Computed values

α-alumina (#167), Mn_Al, charge +1, spin 3/2, about C3 symmetry, nucleus: Mn with 6 O at 1.87 to 1.92 Å, part of the defect and with the most spin; PBEsol on HSE06 geometries (remark: not checked against measurements); quadrupole coupling eQVzz/h of ⁵⁵Mn: 1.61 MHz
gallium nitride, Al_Ga-Mn_Ga, charge -1, spin 5/2, about C1 symmetry, nucleus: Mn with 4 N at 2.07 to 2.08 Å, part of the defect and with the most spin; PBEsol on HSE06 geometries (remark: not checked against measurements); quadrupole coupling eQVzz/h of ⁵⁵Mn: 2.00 MHz